Calculated properties

Task: estimate the DFT (PBEsol) result for Al_Pt–V_Pt defect complex in trigonal Pt2Al3 in P-3m1 (remark: the same calculation in r2SCAN missed its lab check on diffusion in compounds).
Answer: effective formation energy (stoichiometric crystal at 300 °C) 3.02 eV

Task: estimate the hybrid DFT (HSE06) result for a substitutional Nb impurity at the Si site in beta-silicon nitride in P63/m (overall spin moment 1 μB when the defect charge is 0, 2 μB when it is -1) (remark: such barriers missed their lab check, and real ones can be far lower).
Answer: Marcus capture barrier (electron capture at charge 0) 0.33 eV

Q: What does r2SCAN on r2SCAN+rVV10 geometries give for a free-standing (001) film of 4 cation layers cut from monoclinic (P21/c) HfO2 (bare) (remark: not checked against measurements)?
A: The surface energy (mean of both faces) is 1.7 J/m2, the energy relative to the bulk monoclinic (P21/c) phase is 716.2 meV per cation and the magnitude of the difference between its faces' vacuum levels is 0.00 eV.

Q: What does PBEsol (partly with r2SCAN force constants) + T-matrix and Boltzmann transport give for Be on In's site in ZnInGaO4 in R3m (ordered model, charge -1, Be relaxed off the site, no free-carrier scattering, 1e20 defects/cm³, averaged over directions) (remark: the same calculation in r2SCAN missed its lab check on dopants that give free carriers; the defect's scattering is probably a little low; the real, disordered material conducts heat much less well)?
A: The lattice thermal conductivity at 300 K (free paths limited by boundaries to 20 nm) is 4.60 W/(m K), the lattice thermal conductivity at 300 K (free paths limited by boundaries to 100 nm) is 7.73 W/(m K) and the lattice thermal conductivity at 300 K (free paths limited by boundaries to 1000 nm) is 13.1 W/(m K).

Task: estimate the DFT (r2SCAN) result for an interstitial F atom at the coincidence interface formed by the Al3Sc(111) and Ru(0001) surfaces (area per solute 0.87 nm², surface cell ratio 3:13, relative rotation 16.1°, residual Ru strain 2.7% / 2.7%) (remark: not checked against measurements; an idealized interface, with no sites tried inside the Ru).
Answer: segregation energy from an interstitial site in bulk Al3Sc (negative if bound) (most stable site) -0.88 eV

Task: estimate the hybrid DFT (HSE06) result for H_i point defect near the interface of a-Al2O3 on a-SiO2 (within amorphous SiO2, 0.3 Å off interface 2, attached to 1 O in charge state q = +1, to 1 Al in charge state q = -1) (remark: one site in one model; a metastable level; a lower state of another sort isn't counted; the H stays a proton, with its electrons on the stack's own atoms; its depth differs with its charge; this method missed its lab check; includes rebonding).
Answer: vertical level above valence band of amorphous Al2O3 (charge 0 to +1) 0.81 eV, relaxation energy after the vertical transition (charge 0 to +1) 4.41 eV and mass-weighted displacement ΔQ between the charge states (+1/0) 12.8 amu^½ Å

Task: estimate the RPBE ΔSCF on r2SCAN+rVV10 geometries result for a surface Al atom (bonded to 12 Al; 2.3 Å below the surface's top heavy atom; one of 16 alike) of pristine aluminum (111) substrate (remark: its lab check passed, but had no case like this).
Answer: core-level Al 2p3/2 binding energy (from the Fermi level, calibrated to one measured line) 72.63 eV and core-level Al 2p3/2 binding-energy shift (relative to the substrate's own line) -0.01 eV

Task: estimate the harmonic transition-state theory on rev-vdW-DF2 result for the reaction MoH2Cp2* → MoHCp2* + H* on Si-terminated hexagonal MoSi2(10-11) (remark: this method missed its lab check on barriers).
Answer: log10 of the forward rate constant in s⁻¹ (200 °C) 10.2, log10 of the forward rate constant in s⁻¹ (300 °C) 10.6, log10 of the forward rate constant in s⁻¹ (400 °C) 10.9 and log10 of the reaction probability per collision from the gas (300 °C) 0.0

Task: estimate the CCSD(T)//ωB97X-D3(BJ) result for gas-phase CF3⁺ formation via e⁻ + CF3OCF3 → CF3O + CF3⁺ + 2e⁻ (parent molecule: bis(trifluoromethyl) ether).
Answer: thermochemical threshold energy at 0 K 13.62 eV

Task: estimate the r2SCAN-D4/SMD//B3LYP-D4 result for the aqueous cleavage of the In-O bond of [In(OH)3-OSi(OH)3]⁻ (a cluster model of a silicate of In) by F⁻ (1 M etchant, 3 extra explicit solvent waters, competing path to the lowest found, bond from metal to incoming group forms first) (remark: this method missed its lab check; continuum solvation is poor at so high a charge; the metal has fewer neighbors than in many solids, so may react far more easily than its film; the metal may hold too few waters; ωB97M-V's barriers on metals are below measured ones; forms with a further bridge, which can be much lower, were left out).
Answer: Gibbs energy barrier at 25 °C (largest rise from the reactants or any minimum reached first) 24.4 kJ/mol

Q: What does scalar-relativistic Hartree-Fock give for an isolated pair of neutral He and V atoms (lowest electronic state found, relative to the separate atoms) (remark: not checked against measurements)?
A: The interaction energy (0.25 Å apart) is 733.4 eV, the interaction energy (0.3 Å apart) is 492.6 eV, the interaction energy (0.35 Å apart) is 339.8 eV, the interaction energy (0.4 Å apart) is 240.3 eV, the interaction energy (0.45 Å apart) is 174.5 eV and the interaction energy (0.5 Å apart) is 130.0 eV.

Task: estimate the ωB97M-V//ωB97X-D3(BJ) result for the gas-phase dissociation AlMe(SMe)⁺ → AlMe + SMe⁺ (remark: not checked against measurements).
Answer: dissociation energy at 0 K 5.01 eV

Q: What does RPBE//rev-vdW-DF2 give for the reaction SiH2Cl2* → SiH2Cl* + Cl* on Si-terminated CoSi2(111) precovered with 6.3 CH2CHCH2 per nm² (surface cell area 1.12 nm²) (remark: the layer rearranges into a higher form than its reference, and a lower one may exist; the search may have missed a lower arrangement of the layer; only an estimate, as no saddle converged)?
A: The energy of the transition state relative to the gas-phase reactant is 8.76 eV.

Q: What does r2SCAN on PBEsol geometries give for randomly placed Ni atoms on Si sites in Ni2Si in Pnma (3.1 per 100 lattice sites, or 9% of the Si sites)?
A: The rough share of the projected density of states at the Fermi level (on Si) is 5 % and the rough share of the projected density of states at the Fermi level (on Ni) is 95 %.

Task: estimate the DFT (r2SCAN) result for polar orthorhombic (Pca21) HfO2 with Lu on 6.25% of the cation sites and compensating vacancies on 1.56% of the O sites (stress-free, one quasi-random Hf30Lu2O63 cell, uniform polarization reversal through the tetragonal structure) (remark: not checked against measurements; the tetragonal structure is distorted).
Answer: switching barrier 65.9 meV per formula unit, energy of the reversed state relative to the start, with the dopants left in place 11.4 meV per formula unit and spontaneous polarization (half the charge switched along c) 48.1 μC/cm²

Q: What does HSE06-D3(BJ)//r2SCAN+rVV10 with a CCSD(T) cluster correction give for the etch step (*Si)3Si• + CHF3(g) → (*Si)3SiF + CHF2(g) (the dangling bond taking F from CHF3) on Si(111), with one F on each top Si atom (1.15 nm² cell) (remark: not checked against measurements)?
A: The adsorption energy before reaction (negative if bound) is -0.16 eV, the reaction energy (from the separated reactants to the separated products) is -0.21 eV, the reaction energy (from the separated reactants to the adsorbed products, before desorption) is -0.32 eV and the desorption energy of the gaseous product is 0.11 eV.